* rhombohedral ordered Cd₀.₄Zn₀.₆S₀.₂Te₀.₈ (space group R3m): PET-OMAD-S+D3(BJ) (machine-learned potential) formation energy -0.33 eV per atom